HgGa₂Se₂, film, in (010) orientation,, ~9 Å thick ({11-20} of the parent hexagonal lattice) by r2SCAN => valence band maximum below the vacuum level 5.1 eV
Ta₃Nb₃In₂ (I4mm, #107) by LDA (remark: doubtful: it includes the strain energy of another functional's geometry) => energy of mixing ΔE_mix (reference states: Ta₃In and Nb₃In, both in space group P4/mmm) -10.05 meV atom⁻¹
Sr₂Zn₆Ga₃ (101̄0) (P6̄2m, #189), 13.3 Å slab by PBEsol => calculated band gap 0.0 eV
zinc-blende HgTe, Ni-on-Hg substitution, sublattice concentration 1/16 by LDA (remark: doubtful: the moment doesn't fit the electron count, so bands are partly filled on this k-mesh) => total spin magnetic moment of the cell 0.963 Bohr magnetons, largest local spin magnetic moment μ_spin 0.570 Bohr magnetons
Sc₂Ga₃AlN₆ (100) (C2/m, #12), 13.6 Å slab by HSE06 => surface formation energy 2.3 J m⁻²
PdCuAl₂ (P4/mmm, #123) by PBEsol => average DOS within approximately ±0.4 eV of the Fermi level 0.209 states/eV per atom
Cd₅ZnS₆ (Pm, #6), Li-on-Cd substitution (site 1 of 5), sublattice concentration 1/20 by HSE06 => calculated maximum gap around the Fermi energy 2.284 eV, calculated gap between the highest occupied and lowest unoccupied levels 0.000 eV
HfSc₃Ge₄Sb₄ (I4mm, #107) by r2SCAN => ΔHf -0.5 eV atom⁻¹
Sn₃Se₃S, atomically thin sheet by r2SCAN => valence band maximum below the vacuum level 5.1 eV
BaPd₂PSb (Fmmm, #69), S-on-P substitution, sublattice concentration 1/6 by PET-OMat-S (machine-learned potential) => substitutional energy -0.2 eV
Nb₄Mo₃Ru₂ (P3̄m1, #164) by r2SCAN => calculated band gap 0.0 eV
LaY₂AlC (P4/mmm, #123), neutral missing La atom, supercell of 40 atoms by r2SCAN+SOC => average DOS within approximately ±0.4 eV of the Fermi level 0.625 states/eV per atom
Fr5Br4I (Immm) by PET-MAD-S 1.6+D3(BJ) (machine-learned potential) (remark: doubtful: it relaxed to a cell whose proportions differ from the given one's by over 8%; without LO-TO splitting) => highest optical phonon frequency at Γ 79 cm^-1
Rh₅Zn, film, in (101) orientation,, ~10 Å thick ({331} of the parent cubic lattice) by LDA => average DOS within approximately ±0.2 eV of the Fermi level 1.365 states/eV per atom
MgHfPtZn (110) (F4̄3m, #216), 6.8 Å slab by r2SCAN => average DOS within approximately ±0.2 eV of the Fermi level 0.625 states/eV per atom
Ir₆Cu₆Al₁₁Ga (P1, #1), small pair separation by r2SCAN (remark: doubtful: the cells may differ in a second way, such as a distortion that only some of them made, so their differences needn't come from the stated change) => pair interaction energy E_int (negative values indicate attraction) -0.180 eV
Ti₂TaZn₆ (101̄0) (P6/mmm, #191), 6.3 Å slab by r2SCAN => mean distance to the closest neighbouring atom 2.584 Å, film thickness (nucleus to nucleus) 4.434 Å, shortest interatomic contact 2.478 Å
Sr₂AsCl (112̄0) (R3̄m, #166), 8.9 Å slab by PBEsol => surface formation energy 0.7 J m⁻²
MgZrO₃ (112̄0) (R3̄, #148), 10.7 Å slab by HISS => calculated minimum direct energy gap 5.915 eV
La₂Au₃AgAl₄ (P4̄m2, #115), neutral Ag antisite on the Au site (5-fold site), supercell of 30 atoms by r2SCAN+SOC => average DOS within approximately ±0.4 eV of the Fermi level 0.500 states/eV per atom
Hf₅SSe₉ (Cm, #8) by PET-MAD-S 1.6+D3(BJ) (machine-learned potential) => isotropic shear modulus μ (Hill approximation) 23.98 GPa, aggregate Young's modulus Y (VRH) 58.80 GPa, Poisson's ratio (Hill) 0.226
GaAl₂PAs₂ (001) (Immm, #71), 17.0 Å slab by HSE06 => work function φ 4.7 eV
Nb₃WSi₂C₆ (P3m1, #156), neutral missing Si atom (site 1 of 2), 36 atoms per supercell, pure elements as reference by PBEsol => ΔEf 4.3 eV
CsCaSbBr₆ (P312, #149) by HISS => calculated band gap 4.1 eV